Calculated properties

Within HSE06 on r2SCAN geometries, a Ga atom (bonded to 4 O; 3.33 Å from the defect) at interstitial H (charge -1; as H on metal; nearest metals Zn at 1.7 Å, In at 1.8 Å, In at 2.8 Å, Ga at 3.3 Å and Zn at 3.5 Å) in InGaZnO4 (amorphous, quench rate = 3 K/ps) (remark: such values missed their lab check; a learned potential made the glass; usually not the lowest form at this charge) is found to have a C_Q(⁷¹Ga) of 17.6 MHz. Within r2SCAN+rVV10, Hf0.5Zr0.5O2 (polar orthorhombic Pca2₁) doped with Sc on 6.25% of the cation sublattice and charge-balanced by vacancies on 1.56% of O sites ((001) film, equibiaxial strain +2%, one SQS realization, cell contents Hf15Zr15Sc2O63) (remark: not checked against measurements) is found to have an average clamped static dielectric constant of 24.8, an out-of-plane static dielectric constant at fixed strain of 25.9, a tr(ε_∞)/3 of 4.84, a clamped static relative permittivity along a (long axis) of 21.1, a static dielectric constant along b at fixed strain of 27.5 and an ε_cc(0) at fixed strain, c being the polar axis of 25.9. Within PBE0-D3(BJ)//ωB97X-D3(BJ), dissociative electron attachment to gas-phase PCl2Br yielding Cl⁻ and PClBr (remark: not checked against measurements) is found to have a thermochemical onset at 0 K of -0.31 eV. Within r2SCAN, the Mg_i defect in alpha-quartz GeO2 [P3_121] is found to have a Bader charge of the Mg atom in charge state +2 of 1.77 e and a Bader charge of the Mg atom in charge state 0 of 1.77 e. Pt on Si's site next to interstitial Na in diamond cubic Si [Fd-3m] (net spin 1 μB at charge +2 and 0 μB at charge +1) was studied in DD-r2SCAN + one-dimensional multiphonon theory with HSE06 coupling (remark: the spin is unsure; the pair isn't bound at some charges; the carrier changes its orbital on the way; such values missed their lab check badly, and real capture can be far faster), where its σ_p (direct multiphonon, 300 K, q = +1) equals 1.6e-16 cm². Within r2SCAN-D4/SMD//B3LYP-D4 with no outer waters, the aqueous conversion of [In(C2H3N3)2(H2O)4]³⁺ (octahedral, singlet, ligand bound by 2 ring N, protonated at ring N ×2) to [In(C2H3N3)2(H2O)5]³⁺ (pentagonal bipyramidal, singlet, ligand bound by 2 ring N, protonated at ring N ×2) (balanced by liquid water; ligand, in any protonation state: 1,2,4-triazole) (remark: not checked against measurements) is found to have a standard free energy change ΔG° at 25 °C of 0.5 kJ/mol. subsurface N interstitial in Ir(111) (most favorable subsurface site in the top 2.15 Å for the most weakly adsorbed atom at a coverage of 5.2 N atoms per nm² (3 per supercell), the rest left on the surface) was studied in BEEF-vdW on rescaled rev-vdW-DF2 geometries (remark: the same calculation in rev-vdW-DF2 missed its lab check on pure metals; reference state: metastable, as a structure with two adatoms bonded lies lower), where its energy relative to the N adatom equals 1.78 eV. the N site occupied by O in a stack of amorphous ZrO2 between two TiN(001) contacts with an extra 5.2 O per nm² (electrode site coordinated to 6 Ti, 4.3 Å in from interface 1, density per area 8.6×10¹³ cm⁻²) was studied in PBEsol (remark: one site in one model), where its net Bader charge of the O atom equals -1.41 e.